Calculated properties

r2SCAN predicts that Rh2SnAs (P21/m) has a bulk modulus K of 155 GPa.